Crystal	Symmetry	Theory	Calculated band gap Eg [eV]
La3SnO	Pm-3m	r2SCAN+rVV10	0.00